Simulation summary

Calculations on MoO(OH)I2 adsorbed on the Mo(111) surface with rev-vdW-DF2 (remark: this method missed its lab check) yield a formation energy relative to Mo(s), HI(g), H2O(g) and H2(g) of -7.78 eV.

Calculations on a cluster of 2 Rh atoms on the clean (100) surface of distorted cubic TaN (lowest form found, unreacted with the surface) with DFT (PBEsol) (remark: the same calculation in r2SCAN+rVV10 missed its lab check; a soft, vacancy-free slab, unlike the real crystal) yield an energy gain per atom on clustering of isolated adatoms (positive if clustering is favorable) of 0.20 eV, an energy required to detach a single atom from the cluster onto the bare surface as an isolated adatom of 0.40 eV, a formation energy per atom with respect to bulk metal of 1.24 eV and a binding energy per atom relative to free atoms (positive = bound) of 5.44 eV.

With DFT-LDA, we obtain for tetragonal (P42/nmc) Hf0.5Zr0.5O2 with Y on 12.5% of the cation sites and W on 6.25% of the cation sites (stress-free, one quasi-random Hf13Zr13Y4W2O64 cell) (remark: not checked against measurements; the tetragonal cell is distorted, and is tetragonal only on average; the atoms moved further after the cell was relaxed, which leaves some stress) an average ion-clamped dielectric constant ε∞ of 5.36.

Calculations on an In atom (with a share of the trapped electrons; neighbours O at 2.15, 2.19, 2.20 and 2.20 Å; nearest metal Ga at 2.57 Å; 2.91 Å from the defect) at interstitial H (charge -1; as a hydroxyl; nearest metals Ga at 2.3 Å, In at 2.7 Å, Ga at 2.9 Å, In at 2.9 Å and Ga at 2.9 Å) in amorphous In-Ga-Zn oxide (In:Ga:Zn = 2:2:1) with r2SCAN meta-GGA (remark: not checked against measurements; a learned potential made the glass; metals trap two of the electrons, and in HSE06 such forms are almost never as stable as charge +1; without the cell's charged background, about 0.2 eV higher per unit of positive charge; with the core hole its sign may differ) yield a ΔEB(In 1s, initial state) with respect to the pristine-film In average of 0.07 eV and an initial-state ΔBE(In 1s) vs. the same atom without the defect of -0.20 eV.

Calculations on the gas-phase reaction SiF3(Me-amd) → SiF3 + Me-amd (Me-amd: N,N'-dimethylacetamidinato) with ωB97M-V//PBE0-D3(BJ) (remark: not checked against measurements) yield a BDE at 298 K of 465.4 kJ/mol, a ΔGr at 298 K and 1 bar of 408 kJ/mol, a ΔGr at 500 K and 1 bar of 368 kJ/mol and a ΔGr at 700 K and 1 bar of 328 kJ/mol.

With r2SCAN meta-GGA, we obtain for O at the Σ5 (210)[001] symmetric tilt grain boundary in fcc Ir (one solute atom per 0.83 nm²) (remark: only its sign was checked against measurements; a lower, rearranged form isn't counted; the fracture surfaces are metastable) a Rice-Wang change in work of separation per solute atom, solute left in its as-cleaved position (negative if embrittling) of -2.67 eV and a W_sep(segregated) − W_sep(clean), as-cleaved solute position of -0.52 J/m².

Calculations on a C atom (bonded to 2 H, O and C; one of 4 alike) of gaseous tetraethoxygermane (Ge(OEt)4) (isolated molecule) with PBEsol ΔSCF on r2SCAN+rVV10 geometries yield a C 1s core ionization energy (vacuum-level reference, calibrated using one measured peak) of 291.90 eV and a C 1s chemical shift referenced to the carbon atom bonded to 4 H in the free CH4 molecule of 1.07 eV.

With r2SCAN with spin–orbit coupling, we obtain for PdSbTe (space group P213) (r2SCAN structure) a vF (Fermi-surface average) of 5.46 ×10⁵ m/s.